formula; functional; remark; TS N···H distance (bond cleavage) [Å]; rigid-slab imaginary frequency at the first-order saddle point, given as a positive number [1/cm]; net Bader charge on the adsorbate in the activated complex [e]; zero-point energy correction to the forward activation energy [eV]
reaction Hf(N(CH3)2)(NH3)(Cp)* → Hf(N(CH3)2)(NH2)(Cp)* + H* on Hf/N-terminated HfN(100); rev-vdW-DF2; the barrier may be too low, as DFT didn't follow the whole path; 1.35; 1293; -0.61; -0.18